Formula & Symmetry & System & Method & Remark & ν_res, lowest resonant scattering frequency of phonons, sharp or broad, from phase shifts [THz] \\
\hline
3C-SiC & F-43m & Ta on C's site, charge +3, Ta relaxed off the site, like an interstitial beside a vacancy & r2SCAN + T-matrix & not checked against measurements; the defect's scattering is probably a little low; a charged defect's resonance can depend on the cell's size & 3.4 \\
cubic diamond (carbon) & - & interstitial zinc, charge state q = 0 & PBEsol (partly with r2SCAN force constants) + T-matrix & not checked against measurements; from a small supercell, whose images affect the defect strongly & 6.8 \\
silicon-I & - & molybdenum on a lattice site, charge-neutral, N↑ − N↓ = 2 & PBEsol (partly with r2SCAN force constants) + T-matrix & not checked against measurements; leaves out scattering by the defect's spin or reorientation; from a small supercell, whose images affect the defect strongly & 2.1 \\
beta-gallium(III) oxide & C2/m, no. 12 & gallium-site tungsten, octahedral Ga site, charge state +2, 1 unpaired electron & r2SCAN + T-matrix & not checked against measurements; the defect's scattering is probably a little low; a charged defect's resonance can depend on the cell's size; leaves out scattering by the defect's spin or reorientation & 2.4 \\
zinc-blende GeSi & F-43m & Be on Ge's site, ordered model, charge -2 & PBEsol (partly with r2SCAN force constants) + T-matrix & not checked against measurements; from a small supercell, whose images affect the defect strongly; the real, disordered material conducts heat much less well & 4.3 \\
zinc-blende GaAs & F-43m & interstitial Al, charge +3 & r2SCAN + T-matrix & not checked against measurements; the defect's scattering is probably a little low; a charged defect's resonance can depend on the cell's size & 4.2 \\